[r2SCAN+rVV10] otherwise clean AlN(11-20) surface, reaction Cl* + H* → HCl(g) (recombinative desorption) at two bonded surface atoms (Al-Cl and N-H), calculated in a cell of 1.07 square nanometers (remark: not checked against measurements): reaction energy (to the separated products) = 2.67 eV
[DD-r2SCAN] anatase titanium(IV) oxide, Al atom occupying a Ti lattice site, μ_tot(q = +1) = 2 μB, μ_tot(q = 0) = 1 μB (remark: the same atoms are lower as another defect; the host also self-traps holes; from an extrapolated curve; such barriers missed their lab check, and real ones can be far lower): classical capture barrier from the configuration-coordinate curves (hole capture at charge 0) = 0.02 eV, Marcus capture barrier (hole capture at charge 0) = 0.03 eV